Task: estimate the DFT (r2SCAN) result for (Ca, Si)-codoped GaN in the rocksalt structure (8.33% and 8.33% of cation sites, respectively) (zero stress, one Ga₄₀Ca₄Si₄N₄₈ special quasirandom structure (SQS)) (remark: not checked against measurements).
Answer: a lattice parameter 4.283 Å